{"formula": "orthorhombic InFeNP", "sg": "Pmm2", "case": "(001)-plane biaxial strain: -1.5%", "xc": "DFT (PBEsol)", "cell length a [Å]": 3.344, "lattice parameter b [Å]": 3.517, "cell length c [Å]": 5.072, "D_calc [g/cc]": 6.002, "mean NN distance [Å]": 1.992, "smallest first-neighbour distance of iron [Å]": 1.804}
{"formula": "Fe2Co2N", "sg": "P4/mmm", "case": "-1.2% biaxial strain in the (001) plane", "xc": "DFT (PBE)", "cell length a [Å]": 3.738, "cell length c [Å]": 3.712, "D_calc [g/cc]": 7.796, "mean NN distance [Å]": 2.017, "smallest first-neighbour distance of cobalt [Å]": 1.856, "longest Co bond length in the first coordination shell [Å]": 2.643}